First-principles data

Formula; Space group; Method; Remark; Enthalpy of formation [eV atom⁻¹]
Nb10MnRe; I4/mmm; MACE-MPA-0 (machine-learned potential); -; -0.07
Au2AsPO8; C2; r²SCAN+D3(BJ)-ATM; -; -1.13
ordered In0.5Ga0.5As0.5Sb0.5; I212121; HSE06 hybrid DFT; doubtful: it includes the strain energy of another functional's geometry; -0.29
BaPdZn2; R-3m; TM; doubtful: the cell isn't fully relaxed; -0.33